| Compound | Symmetry | Theory | Density of states within about 0.4 eV of the Fermi level [states/eV per atom] |
|---|---|---|---|
| TaVC | P-3m1 | r2SCAN | 0.402 |